{"compound": "cyclo-C(CH₂CH₃)(SiI₃)CHCHCHCH adsorbed on the Co/Si-terminated CoSi₂(110) surface", "method": "rev-vdW-DF2", "ΔE_ZPE upon adsorption [eV]": 0.01, "Bader net charge Q_ads [e]": 0.13, "change in work function due to adsorption of one adsorbate per 1.62 nm² [eV]": -0.79, "ω_max of the adsorbate (harmonic) [cm-1]": 3134}
{"compound": "NO adsorbed on Al-terminated D023-ZrAl3(110)", "method": "rev-vdW-DF2", "remark": "some starts fell apart, so it may be short-lived", "ΔE_ZPE upon adsorption [eV]": 0.06, "Bader net charge Q_ads [e]": -2.33, "change in work function due to adsorption of one adsorbate per 1.47 nm² [eV]": 0.02, "ω_max of the adsorbate (harmonic) [cm-1]": 762}